Calculated properties

crystal	symmetry	experiment	theory	calculated density [g cm⁻³]	formation energy with respect to competing phases [meV per atom]	cohesive energy of the solid [eV/atom]
Cs₃BAs₂	Immm	Cs3BAs2 (phase not stated): density 3.929 g/cm³ (monoclinic, calculated from X-ray cell)	PBE	3.70	13	2.75
ThTeSe₂	P2₁/m	-	r2SCAN+rVV10	6.98	51	5.04